DFT results

Q: What does transition-state theory with Eckart tunneling on ωB97M-V//ωB97X-D3(BJ) give for the gas-phase conversion of WO2Cl2 to WO2(HCOO)Cl via protonolysis by HCOOH with release of HCl (remark: this method missed its lab check on rates; a lower saddle may exist)?
A: The log10(k_∞/k_coll) at 100 °C is -9.0, the log10(k_∞/k_coll) at 200 °C is -8.1, the log10(k_∞/k_coll) at 300 °C is -7.5 and the log10(k_∞/k_coll) at 400 °C is -7.1.

Task: estimate the CCSD(T)//ωB97X-D3(BJ) result for the gas-phase ion-pair formation e⁻ + SnCl(OH)3 → SnCl(OH)2⁺ + OH⁻ + e⁻ (remark: not checked against measurements).
Answer: thermochemical threshold at 0 K 10.29 eV

Q: What does r2SCAN with semicore states give for an O atom (bonded to 2 In, 1 Ga and 1 Zn at 1.95 to 2.26 Å) in amorphous In-Ga-Zn oxide (In:Ga:Zn = 1:1:2) (defect-free, quenched sample 6) (remark: such values missed their lab check; a learned potential made the glass)?
A: The oxygen-17 quadrupolar coupling C_Q is -2.63 MHz.

Q: What does r2SCAN on r2SCAN+rVV10 geometries give for an O atom (bonded to H and C, and to Ti of the surface; donating an H bond to N) of intact adsorbed EtOH on bare TiN(100) (coverage 0.86 per nm²) (remark: the hole is probably overscreened in this small cell)?
A: The q_Bader(O) with the core hole (hole charge included) is -0.87 e and the number of electrons gained by the adsorbate on core-hole formation from Bader analysis, which overestimates the charge transfer is 0.56.

Q: What does LC-ωPBE-D3(BJ)/SMD//B3LYP-D4 with no outer waters give for the aqueous conversion of [Hg(CH3N5)(OH)(H2O)2]⁺ (distorted seesaw, singlet, ligand bound by 1 ring N, protonated at ring N) to [Hg(CH3N5)(OH)]⁺ (linear, singlet, ligand bound by 1 ring N, protonated at ring N) (balanced by liquid water; ligand, in any protonation state: 5-aminotetrazolate) (remark: not checked against measurements)?
A: The standard Gibbs free energy change at 25 °C is -13.3 kJ mol⁻¹.

Task: estimate the DD-RSH-CAM result for a sodium dopant on a gallium site in wurtzite GaN in P6_3mc, No. 186.
Answer: emission FWHM at 300 K for electron capture in charge state -1 0.49 eV

Task: estimate the PBEsol ΔSCF on r2SCAN+rVV10 geometries result for a surface Si atom (bonded to Si and 4 Ti, and to Si of the adsorbate; 0.2 Å above the adsorbate-free surface's top heavy atom) beside intact adsorbed SiH2(NEt2)2 on clean (001)-oriented C54 TiSi2 surface (adsorbed at a surface density of 0.64 × 10¹⁴ per cm²) (remark: its lab check passed, but had no case like this; the thin slab distorts; the surface is metastable, as it has a lower form; partly dissociated, with a bond stretched by over 18%).
Answer: Si 2p3/2 BE (vs. E_F, one-point calibration to experiment) 99.35 eV and Si 2p3/2 core-level shift with respect to the substrate line 0.19 eV

Task: estimate the r2SCAN + Boltzmann transport (3- and 4-phonon and isotope scattering) result for monoclinic ZrO2 in P2_1/c, No. 14 (orientationally averaged) (remark: not checked against measurements; the host's anharmonic force constants fit less well than usual).
Answer: k_L (T = 200 K) 17.5 W/(m K), k_L (T = 300 K) 10.8 W/(m K), k_L (T = 400 K) 7.96 W/(m K) and k_L (T = 600 K) 5.43 W/(m K)
When ZrO2 (P21/c) is measured, the thermal conductivity is 7.1 W/(m K) (monoclinic, ceramic, 298 K, undoped).

Task: estimate the r2SCAN+rVV10 result for (cyclopentadienyl)tris(dimethylamido)hafnium adsorbed on a full inhibitor layer of butanethiol (bound by BuSH → C4H9S* + ½ H2; 6.1 per nm²), less one molecule per cell, on Cu (111), bare (1.48 nm² supercell) (remark: not checked against measurements).
Answer: molecular adsorption energy (negative if bound) -0.77 eV

Task: estimate the LAK ΔSCF on r2SCAN geometries result for an In atom (with a share of the trapped electrons; neighbours O at 2.16, 2.23, 2.32 and 2.39 Å; nearest metal Ga at 3.30 Å; 3.45 Å from the defect) at interstitial H (charge -1; as a hydroxyl; nearest metals Ga at 2.4 Å, Ga at 2.5 Å, Ga at 2.7 Å, In at 2.8 Å and Ga at 2.9 Å) in amorphous InGaZnO4 (remark: not checked against measurements; a learned potential made the glass; it may ionize in a larger cell; metals trap two of the electrons, and in HSE06 such forms are almost never as stable as charge +1; without the cell's charged background, about 0.2 eV higher per unit of positive charge).
Answer: In 3d core-level binding energy shift relative to the In average in the defect-free film -1.15 eV

Q: What does r2SCAN + T-matrix and Boltzmann transport give for a substitutional palladium dopant in cubic C in Fd-3m, No. 227 (+2 charge state, excluding phonon scattering by free carriers) (remark: this method missed its lab check on dopants that give free carriers)?
A: The κ_ph (T = 300 K, n_def = 1 × 10¹⁷ cm⁻³) is 2310 W/(m K), the lattice thermal conductivity κ_L (300 K, 1e18 defects/cm³) is 2170 W/(m K), the κ_lat(300 K) at a defect concentration of 1×10¹⁹ cm⁻³ is 1550 W/(m K) and the lattice contribution to the thermal conductivity at 300 K with 1 × 10²⁰ defects per cm³ is 536 W/(m K).

Q: What does rev-vdW-DF2//r2SCAN+rVV10 give for the etch step (*O)3ZrF + HF(g) + H2O(g) → (*O)2ZrF2···*OH + H2O(g) (HF adding across the Zr-O back bond, with H2O as the proton's relay; Zr in place of the reacting Si atom) on α-cristobalite SiO2(101) at a single-silanol coverage of 4.9 groups/nm² (1.63 nm² surface cell) (remark: not checked against measurements)?
A: The net energy change from isolated reactants to isolated products is -0.88 eV, the overall reaction energy at the best site identified (reactants and products both separated) is -1.26 eV and the reaction energy from separated reactants to adsorbed products is -1.68 eV.

Q: What does HSE06 give for an O atom (bonded to 3 Zn at 1.96 to 2.17 Å and 1 In at 2.13 Å; 2.8 Å into the amorphous InGaZn4O7 from the interface) in a stack of non-crystalline HfO2 layer over a non-crystalline InGaZn4O7 underlayer (remark: one small model of the interface)?
A: The O IAO charge (ground state) is -1.25 e.

Q: What does LDA give for wurtzite ZnO with 66.7% Mg on the cation sublattice (single-domain (0001) epitaxial film, -2% biaxial strain, alloy modeled by one Mg32Zn16O48 SQS) (remark: not checked against measurements)?
A: The elastic stiffness coefficient c11 (Voigt notation) is 216 GPa, the elastic stiffness coefficient c12 (Voigt notation) is 128 GPa, the elastic stiffness coefficient c13 (Voigt notation) is 110 GPa, the elastic stiffness coefficient c33 (Voigt notation) is 219 GPa and the elastic stiffness coefficient c44 (Voigt notation) is 42 GPa.

Q: What does r2SCAN+rVV10//rev-vdW-DF2 give for Mo(NH)Br adsorbed on the Mo/N-terminated (001) surface of β-Mo2N (remark: the same calculation in rev-vdW-DF2 missed its lab check)?
A: The energy of formation from Mo(s), HBr(g), NH3(g) and H2(g) is -1.93 eV.

Task: estimate the r2SCAN + Boltzmann transport with a constant mean free path result for dhcp La in P63/mmc (r2SCAN structure) (remark: this method missed its lab check; the structure isn't fully relaxed; the lattice has imaginary phonons at 295 K in one or more functionals).
Answer: ordinary R_H at 295 K (H ∥ a, low-field limit, negative if electron-like) -2.79 ×10⁻¹⁰ m³/C, R_H (ordinary, B → 0, B ∥ c, T = 295 K, negative if electron-like) -3.62 ×10⁻¹⁰ m³/C and ordinary Hall coefficient R_0 in the weak-field limit at 295 K, averaged over directions (negative for electron-like carriers) -3.07 ×10⁻¹⁰ m³/C

Task: estimate the HSE06 result for an iron dopant on a hafnium site in monoclinic HfO2 in P2_1/c, No. 14 (charge +2, spin 3, about C1 symmetry, nucleus: O with 1 Fe at 2.21 Å and 2 Hf at 2.22 to 2.26 Å, 2.21 Å from the atom with the most spin) (remark: a lower, rearranged state exists).
Answer: p-projected spin magnetization within the atom's PAW sphere 0.764 electrons

Q: What does r2SCAN give for an unsupported (10-10) film with a thickness of 1.17 nm, made of hexagonal Ru in P6_3/mmc, No. 194 (10-layer slab, Ru-terminated on both sides with an as-cut outer interlayer spacing of 0.78 Å, ordered N adlayer on the top surface at 8.7 atoms/nm², transport along [1-210] at 300 K) (remark: not checked against measurements; magnetic here, unlike the bulk, perhaps spuriously; functionals differ widely on its moments)?
A: The ballistic conductance normalised to width is 17.8 G₀/nm, the ballistic conductance per unit cross-sectional area is 1.17 ×10¹⁵ S/m², the ballistic conductance per unit area relative to bulk is 0.805, the electrical conductivity normalized to the bulk value for the same constant relaxation time is 0.585, the relative contribution of the majority spin channel to the total ballistic conductance is 51 % and the G_bal/G_bal,clean along the same crystal direction is 0.854.

Q: What does PBEsol on r2SCAN+rVV10 geometries give for Al substituting for Hf paired with an O vacancy at the 180° domain wall on (010) in polar orthorhombic (Pca2₁) Hf0.5Zr0.5O2 (tetragonal distortion in antiphase across a Pbca-like boundary, polar layers not offset, cation planes alternating along the c axis, net charge +1, pair at nonpolar parent coordinates (0, 0, 0) and (-0.25, -0.25, 0.25), O site of coordination number 3, 53 Å² of boundary per pair, boundary motion with O traversing the cation plane) (remark: not checked against measurements)?
A: The pristine-wall migration barrier for the same area of wall is 0.729 eV.

Task: estimate the r2SCAN+rVV10//rev-vdW-DF2 result for the reaction N2H4* → 2 NH2* on Ni(111) (remark: not checked against measurements).
Answer: ΔE_rxn (species adsorbed separately) -1.59 eV

Task: estimate the CCSD(T)-corrected RPA+rSE//r2SCAN+rVV10 result for H2S on Si(111) whose top Si atoms each carry one F (0.87 intact molecules per nm²) (remark: not checked against measurements; an idealized termination).
Answer: adsorbate binding energy E_b (more negative = stronger binding) -0.12 eV

Q: What does r2SCAN+rVV10 give for the band of the O-H stretch of hydrogen-bonded OH2 bonded to Al (the 4th highest in wavenumber of 6 such; one mode per cell) on (0001) surface of AlN with three quarters of the outermost aluminum atoms bonded to OH and the remainder to H2O (cell area 1.0 nm²) (remark: the slab has an unscreened polarization field; noisy force constants)?
A: The harmonic vibrational frequency is 2809 1/cm and the harmonic wavenumber after deuteration (H → D) is 2056 1/cm.

Task: estimate the TASK result for the •Ge≡Ge3 defect near the HfO2/Ge(001) interface (0.4 Å deep in Ge, interface 1, top HfO2/Ge(001) interface) (remark: one site in one model; one charge is only metastable; a nearby site is lower; a lower state of another sort isn't counted; the same calculation in HSE06 failed its lab check on Si and SiC).
Answer: E(+1/0) − E_V, with E_V of Ge -0.35 eV

Q: What does r2SCAN give for the antipolar Pbca phase of ZrO2 with 6.25% Ce substitution on the cation sublattice (ε_xx = ε_yy = -2% referred to the polar phase's (111) plane, this phase's own lowest-energy orientation, one SQS realization, Zr30Ce2O64) (remark: not checked against measurements)?
A: The energy relative to the polar orthorhombic Pca2_1 film is -8.3 meV per formula unit.